crystal  symmetry  case  theory  result
Ga3Al2NP4  Cm, no. 8  -  DFT (PBEsol)  calculated ε(lowest unoccupied) − ε(highest occupied) 0.000 eV
ordered InP0.6As0.4  Cm, no. 8  neutral H(i) defect, 30-atom cell  DFT (PBE)  calculated ε(lowest unoccupied) − ε(highest occupied) 0.000 eV
ordered GaP0.6As0.2Sb0.2  Cm, no. 8  neutral V(Ga) defect (site 5 of 5), 30-atom cell  DFT (LDA)  calculated ε(lowest unoccupied) − ε(highest occupied) 0.000 eV
KO3Br  R3m  neutral Br interstitial, 45-atom cell  r2SCAN0  calculated ε(lowest unoccupied) − ε(highest occupied) 3.439 eV; total spin moment per cell 1 μB; maximum site-projected spin moment 0.482 μB
In2AlAsSb2  P3m1, no. 156  neutral H(i) defect, under +2% of biaxial strain in the (0001) plane (on the ordered crystal's own axes), 24-atom cell  DFT (LDA)  calculated ε(lowest unoccupied) − ε(highest occupied) 0.000 eV
CdZn5S3Te3  P3m1, no. 156  neutral V(Te) defect (next to 4 Zn), 36-atom cell  DFT (LDA)  calculated ε(lowest unoccupied) − ε(highest occupied) 0.000 eV
ordered InAs0.6Sb0.4  Cm, no. 8  Hg(In) defect (site 2 of 5), 20% Hg  DFT (r2SCAN)  calculated ε(lowest unoccupied) − ε(highest occupied) 0.000 eV
ordered Zn0.5Hg0.5S0.5Te0.5  Pmm2, no. 25  Sb(Te) defect, 1 in 8  HSEsol  calculated ε(lowest unoccupied) − ε(highest occupied) 0.000 eV